crystal	method	remark	result
O/Pd(1 ML)/Ru(0001)	BEEF-vdW (Quantum ESPRESSO, free layers: 2, k points: 12, layers: 4)	-	O adsorption energy at 1/4 ML coverage -0.58 eV; perpendicular O vibrational frequency at 1/4 ML 445 cm-1
O/Mo(1 ML)/Rh(111)	the mean of r2SCAN and BEEF-vdW	a layer is far from its own lattice	O adsorption energy at 1/4 ML coverage -4.10 eV; differential Ead of O (θ from 1/4 to 1/2 ML) -4.07 eV; surface–subsurface layer swap energy with adsorbed O 0.58 eV atom⁻¹
O/Sc(1 ML)/Hf(0001)	BEEF-vdW (VASP, free layers: 2, k points: 12, layers: 4)	-	O adsorption energy at 1/4 ML coverage -5.87 eV
O/Zn(1 ML)/Ru(0001)	the mean of r2SCAN and BEEF-vdW	-	O adsorption energy at 1/4 ML coverage -1.83 eV; perpendicular O vibrational frequency at 1/4 ML 417 cm-1; surface–subsurface layer swap energy with adsorbed O 0.40 eV atom⁻¹